Simulation summary

Q: What does DFT (r2SCAN) give for an Ir substitutional on Ga (IrGa) in zinc-blende GaN [F-43m] (1 out of 16)?
A: The total spin moment m_s of the cell is 2 μB.

Q: What does DFT (r2SCAN) give for a neutral Ag vacancy in KAgC2 [P4/mmm] (32-atom cell)?
A: The total spin moment m_s of the cell is 1 μB and the largest local spin magnetic moment μ_spin is 0.156 μB.